Calculated properties

| Compound | Symmetry | Case | Functional | Remark | Result |
|---|---|---|---|---|---|
| ZrRhCuIn(110) surface | F-43m, #216 | 9.1 Å film | WC | - | density of electronic states g(E) within roughly 0.2 eV on either side of the Fermi level 0.717 states/eV per atom |
| YNiZnSi<sub>2</sub> | I-4m2, #119 | - | LDA | - | density of electronic states g(E) within roughly 0.2 eV on either side of the Fermi level 0.230 states/eV per atom |
| LiSnS2 | R-3m | - | r2SCAN | - | density of electronic states g(E) within roughly 0.2 eV on either side of the Fermi level 0.354 states/eV per atom; Fermi velocity averaged over the Fermi surface 4.916 10⁵ m/s |
| Ba2SrTaO6 | C2/m | (010) surface, 6.0 Å film | PBEsol | - | density of electronic states g(E) within roughly 0.2 eV on either side of the Fermi level 0.877 states/eV per atom |
| Mn2FePdNi2 | P4mm | (110) surface, 5.8 Å film | PBEsol | - | density of electronic states g(E) within roughly 0.2 eV on either side of the Fermi level 0.835 states/eV per atom; spin polarization ratio near the Fermi energy -32.50 %; highest spin moment of any atom 3.930 Bohr magnetons |
| NbCu<sub>2</sub> | I4/mmm, #139 | - | PBEsol | - | density of electronic states g(E) within roughly 0.2 eV on either side of the Fermi level 0.710 states/eV per atom; Fermi velocity averaged over the Fermi surface 5.691 10⁵ m/s |
| Sc8InS4 | I4/m | (101) surface, 3.4 Å film | PBEsol | - | density of electronic states g(E) within roughly 0.2 eV on either side of the Fermi level 1.546 states/eV per atom |
| NbVMo<sub>2</sub>(110) surface | Fm-3m, #225 | 8.8 Å film | HSE06 | - | density of electronic states g(E) within roughly 0.2 eV on either side of the Fermi level 0.705 states/eV per atom |
| Zn<sub>2</sub>Ga<sub>3</sub>Al<sub>3</sub>(010) surface | Immm, #71 | 9.9 Å film | optB88-vdW | doubtful | density of electronic states g(E) within roughly 0.2 eV on either side of the Fermi level 0.383 states/eV per atom |
| MoPt<sub>3</sub>(100) surface | I4/mmm, #139 | 3.9 Å film | r2SCAN | - | density of electronic states g(E) within roughly 0.2 eV on either side of the Fermi level 1.017 states/eV per atom |
| CoPt<sub>3</sub>Ni<sub>3</sub> | - | (010)-cut slab, about 7 Å thick (on the ordered crystal's own axes), with Pd for the outermost Pt | HSE06 | - | density of electronic states g(E) within roughly 0.2 eV on either side of the Fermi level 0.318 states/eV per atom; spin polarization ratio near the Fermi energy -12.98 %; highest spin moment of any atom 2.400 Bohr magnetons |
| NbNi<sub>2</sub>Al(110) surface | P4/mmm, #123 | 13.7 Å film | optB88-vdW | - | density of electronic states g(E) within roughly 0.2 eV on either side of the Fermi level 0.633 states/eV per atom |